Computed values

The (110) surface of Hf2MoIn (P4/mmm) (4.8 Å film) was studied in MGGAC, where its work function Φ equals 4.63 eV.
The (0 0 1) facet of Ti5Co6Ni (Immm) (17.8 Å thick film) was studied in r2SCAN+rVV10 (remark: doubtful: it includes the strain energy of another functional's geometry), where its γ_surf equals 2.68 J/m².